## CrN₂ (P6̄m2)
r²SCAN results
refractive index for light polarized perpendicular to the c axis: 4.562
n (E ∥ c): 4.520

## Er2Mg3Ru (P4/mmm)
r²SCAN results
resistivity temperature coefficient α at room temperature: 0.36 % per K
resistivity ρ at T = 77 K: 1.5 μΩ cm
8 nm wire resistivity at room temperature along the best of three axes: 22 μΩ cm
current-weighted carrier mean free path ℓ (300 K): 18 nm
transport relaxation time τtr (Drude model, 300 K): 21 fs
Wiedemann–Franz electronic thermal conductivity at room temperature: 77 W/(m K)

## La₂MgNiO₆ (R3̄)
r2SCAN+U results
root-mean-square displacement of La along one axis at 298 K: 0.071 Å
root-mean-square displacement of Mg along one axis at 298 K: 0.066 Å
root-mean-square displacement of Ni along one axis at 298 K: 0.051 Å
root-mean-square displacement of O along one axis at 298 K: 0.088 Å

## SbF₅ (C2/c)
r2SCAN+rVV10 and r2SCAN results
position of the strongest Raman peak: 665 cm-1
percent of the area under the Raman spectrum due to the strongest band: 63
Raman efficiency (strongest line): 110 ×10⁻⁹ per cm per sr
differential Raman cross section per unit volume summed over all lines: 180 ×10⁻⁹ per cm per sr
isotropic average of the electronic dielectric tensor: 2.18

## CuAs₂O₆ (C2/m), at a temperature of 600 K
r²SCAN results
κ_lat (a axis): 8.6 W/(m K)
LTC along the b-axis: 8.2 W/(m K)
κL,c: 4.4 W/(m K)

## MoO₃ (Pnma)
r²SCAN results
remark: has imaginary modes
static relative permittivity: 50
observed: static permittivity = 17 (at 1 kHz)

## Y₃Bi₅O₁₂ (I4̄3m)
r²SCAN results
max. EO coefficient rij: 2.28 pm/V
largest product of the cubed refractive index and the Pockels coefficient: 24.4 pm/V
maximum n³r/ε with ε along the applied field: 1.34 pm/V
refractive index: 2.205

## SnBrCl (Pnma), hole-type charge carriers
r2SCAN + SOC results
Seebeck coefficient at 600 K and a carrier concentration of 1e+18 cm⁻³: 747 uV/K
Seebeck coefficient at 600 K and a carrier concentration of 1e+19 cm⁻³: 549 uV/K
Seebeck coefficient at 600 K and a carrier concentration of 1e+20 cm⁻³: 351 uV/K
Seebeck coefficient at 600 K and a carrier concentration of 1e+21 cm⁻³: 160 uV/K

## K2WO4 (C2/m), holes
r2SCAN + SOC results
peak τ-scaled power factor σS²/τ at room temperature: 5.5 ×10¹⁰ W/(m K² s)
peak τ-scaled power factor σS²/τ at 600 K: 7.6 ×10¹⁰ W/(m K² s)
peak τ-scaled power factor σS²/τ at 900 K: 8.6 ×10¹⁰ W/(m K² s)

## Ti₃Mn₂Pt (P4/mmm)
r²SCAN results
a-axis resistivity at room temperature: 10 μΩ cm
electrical resistivity along the c axis at room temperature: 17 μΩ cm

## Ag₂SnSeS₂ (Cmc2₁)
r2SCAN+rVV10 results
Ag phonon band center: 66 cm-1
Sn phonon band center: 137 cm-1
Se phonon band center: 138 cm-1
S phonon band center: 244 cm-1

## BaMgSiO₄ (P6₃), hole-type charge carriers
r2SCAN + SOC results
remark: The holes are so heavy that they may hop rather than move in bands, which the calculation assumes
Seebeck coefficient at room temperature and a carrier concentration of 1e+18 cm⁻³: 774 uV/K
Seebeck coefficient at room temperature and a carrier concentration of 1e+19 cm⁻³: 576 uV/K
Seebeck coefficient at room temperature and a carrier concentration of 1e+20 cm⁻³: 377 uV/K
Seebeck coefficient at room temperature and a carrier concentration of 1e+21 cm⁻³: 180 uV/K